DFT results

crystal	symmetry	case	functional	remark	result
ScZnInO4	Imma	-	DFT-r2SCAN	without LO-TO splitting	ω_max(Γ) 615 cm^-1
CuInSn	F-43m	-	DFT-r2SCAN	-	volume 21.3 A^3/atom
CsRbLi4Br6	C2/m	-	DFT-HSE06	-	theoretical E_g^dir 5.431 eV; hole effective mass m_h* harmonically averaged over directions 0.941 m_e
Ni3C	R-3c	-1.2% biaxial strain in the (0001) plane	DFT-r2SCAN	-	volume 9.5 A^3/atom
RbSrCO3F	P-6m2	fixed KSrCO3F cell	MS2	-	electron band mass 0.57 m_e
PtAl5	C2/m	-	EAM (force field)	-	VRH shear modulus G 43.79 GPa; modulus of elasticity (Hill average) 116.1 GPa; Poisson's ratio (Voigt–Reuss–Hill average) 0.325; longitudinal wave speed c_L in a polycrystal 5.383 km/s; S-wave velocity of the polycrystalline material 2.738 km/s; Θ_D (elastic) 365.3 K
NiZn2Al6	P-62m	-	DFT-r2SCAN	-	cell length a 6.965 Å; c lattice constant 3.192 Å; density 4.351 g/cm3; mean nearest-neighbour distance 2.517 Å
InAl2P2As	Imm2	-	DFT-PBEsol	-	electron band mass 0.33 m_e